DFT results

orthorhombic NaClF5 (#63) / DFT (r2SCAN) / mean Bader basin volume V_Bader of Na: 9.2 Å^3 / mean Bader basin volume V_Bader of Cl: 9.6 Å^3 / mean Bader basin volume V_Bader of F: 16.2 Å^3
fluorite-type HoH2 / DFT (r2SCAN) / mean Bader basin volume V_Bader of Ho: 16.4 Å^3 / mean Bader basin volume V_Bader of H: 8.8 Å^3
tetragonal NaLi2VSe4 (#121) / r2SCAN+rVV10 / mean Bader basin volume V_Bader of Na: 11.0 Å^3 / mean Bader basin volume V_Bader of Li: 3.9 Å^3 / mean Bader basin volume V_Bader of V: 10.8 Å^3 / mean Bader basin volume V_Bader of Se: 41.9 Å^3
orthorhombic Zr6MoCo5 (#65) / DFT (r2SCAN) / mean Bader basin volume V_Bader of Zr: 14.5 Å^3 / mean Bader basin volume V_Bader of Mo: 22.1 Å^3 / mean Bader basin volume V_Bader of Co: 18.6 Å^3
FeGe2O4 (Imma) / r2SCAN+U / mean Bader basin volume V_Bader of Fe: 12.7 Å^3 / mean Bader basin volume V_Bader of Ge: 9.8 Å^3 / mean Bader basin volume V_Bader of O: 12.6 Å^3
monoclinic LaSc3Te6 (#11) / r2SCAN+rVV10 / mean Bader basin volume V_Bader of La: 22.6 Å^3 / mean Bader basin volume V_Bader of Sc: 12.1 Å^3 / mean Bader basin volume V_Bader of Te: 40.1 Å^3
monoclinic K5IO6 (#12) / DFT (r2SCAN) / mean Bader basin volume V_Bader of K: 20.0 Å^3 / mean Bader basin volume V_Bader of I: 8.9 Å^3 / mean Bader basin volume V_Bader of O: 16.3 Å^3
monoclinic Sc5Ni2 (#15) / DFT (r2SCAN) / mean Bader basin volume V_Bader of Sc: 15.2 Å^3 / mean Bader basin volume V_Bader of Ni: 32.4 Å^3